When a neutral Sc vacancy in ScNiAlO4 (Imma) (28-atom cell, from the pure elements) is calculated with DFT (r2SCAN) (remark: not the ground state; doubtful), the E_f is 12.55 eV.

When a neutral titanium vacancy defect (next to 5 C and 1 N) in NbTiCN (P4mm) (32-site supercell) is calculated with DFT (PBEsol), the average DOS within approximately ±0.4 eV of the Fermi level is 0.355 states/eV per atom.

We ran PBE0 on SnAg4Mg2GeSe8 (C2) and found that its calculated band gap is 2.11 eV.

We ran DFT (r2SCAN) on Pt5Sc (P6/mmm) and found that its average DOS within approximately ±0.4 eV of the Fermi level is 0.689 states/eV per atom.

We ran DFT (r2SCAN) on a nickel-for-rhodium substitution in PtRh3Ca2 (R-3m) (site fraction 1/12) and found that its substitutional energy is 0.23 eV.

When the (11-20) surface of InMnVF6 (P312) (5.5 Å film) is calculated with hybrid DFT (HSE06), the E_vac − E_VBM is 6.51 eV.

When TiHfSc3N4 (C2/m) is calculated with hybrid DFT (HSE06), the average DOS within approximately ±0.4 eV of the Fermi level is 0.263 states/eV per atom and the excess enthalpy over a mechanical mixture of R-3m Sc3Hf2N4 and R-3m Sc3Ti2N4 is 8.877 meV atom⁻¹.

When Zr6VSb2 (P-62m) is calculated with DFT (r2SCAN), the volume per atom is 21.9 A^3/atom.